1. InGaZnO4 (R3m) containing 1.4×10²¹ cm⁻³ of Ge_In defects (11.1% of In sites), periodically doped crystal, Ga and Zn segregated by layer, neutral dopants, cell held at the pristine r2SCAN size and shape, no spin-orbit interaction: HSE06 on r2SCAN geometries (remark: this method missed its lab check) optical effective mass for E ∥ c (pure host, rigid bands, equal electron count) 0.534 m_0, optical effective mass perpendicular to the c axis (undoped host, rigid bands, same electron concentration) 0.424 m_0